When rhombohedral Al4ZnAs4S (space group R3m) (-1.2% biaxial strain in the (0001) plane) is calculated with r2SCAN meta-GGA, the mh* (harmonic average over directions) is 0.343 mₑ, the strain energy per atom is 3.426 meV/atom and the average in-plane normal stress (+ tensile, − compressive) is -2.087 GPa.
When tetragonal ordered HfGe0.5Si0.5O4 (space group I-4) (+1.5% biaxial strain in the (001) plane) is calculated with SCAN (remark: doubtful), the mh* (harmonic average over directions) is 1.552 mₑ.
When tetragonal Al2SSe2 (space group I41md) (-3.6% uniaxial strain along [110]) is calculated with BLYP, the mh* (harmonic average over directions) is 0.633 mₑ.
We ran r2SCAN meta-GGA on Mg3Zn3Se5Te (space group P3m1) and found that its mh* (harmonic average over directions) is 0.342 mₑ.
We ran r2SCAN meta-GGA on monoclinic ordered PbS0.75Te0.25 (space group C2/m) (-0.75% uniaxial strain along [100]) (remark: doubtful) and found that its mh* (harmonic average over directions) is 0.154 mₑ.
We ran r2SCAN meta-GGA on triclinic ordered Sr5N2Se0.5S1.5 (space group P1) (-3% biaxial strain in the (010) plane, other dimensions held) and found that its mh* (harmonic average over directions) is 1.983 mₑ, its strain energy per atom is 19.29 meV/atom and its average in-plane normal stress (+ tensile, − compressive) is -4.282 GPa.
We ran DFT (PBEsol) on K4CdAsP (space group R3m) (on the lattice of K4ZnAsP) and found that its mh* (harmonic average over directions) is 1.839 mₑ.
We ran r2SCAN meta-GGA on orthorhombic La2BaO4 (space group Cmcm) (+0.75% uniaxial strain along [100]) (remark: doubtful) and found that its mh* (harmonic average over directions) is 1.758 mₑ.
When ZrTi2GeO8 (space group Cm) is calculated with r2SCAN meta-GGA (remark: doubtful), the mh* (harmonic average over directions) is 5.168 mₑ.
When tetragonal Be3Cd2S5 (space group I-4m2) is calculated with r2SCAN meta-GGA, the mh* (harmonic average over directions) is 0.512 mₑ.
We ran DFT-LDA on monoclinic ordered GeSe0.25Te0.75 (space group Pm) (+1.6% uniaxial strain along [100]) (remark: doubtful: the gap is so narrow that the bands may be inverted) and found that its mh* (harmonic average over directions) is 0.148 mₑ.
We ran DFT-LDA on hexagonal Cs3Cl2Br (space group P-6m2) (remark: doubtful) and found that its mh* (harmonic average over directions) is 3.909 mₑ.
When CO2 (space group Pa-3) (at 1 GPa) is calculated with HSE06+D3 (remark: doubtful), the mh* (harmonic average over directions) is 4.285 mₑ.
We ran r2SCAN meta-GGA on CdAl2O4 (space group P21/m) (-2% biaxial strain in the (001) plane) (remark: doubtful) and found that its mh* (harmonic average over directions) is 0.966 mₑ.
When tetragonal CdRbCl2Br (space group P4/mmm) (+2% uniaxial strain along [001], other dimensions held) is calculated with r²SCAN+D3(BJ), the mh* (harmonic average over directions) is 0.579 mₑ, the strain energy per atom is 1.744 meV/atom and the applied uniaxial stress (σ > 0 for tension) is 1.138 GPa.
When LiSr2AgP2 (space group Amm2) is calculated with DFT (PBEsol), the mh* (harmonic average over directions) is 0.197 mₑ and the configurational energy (P-6m2 ordering taken as zero) is 0.765 meV/atom.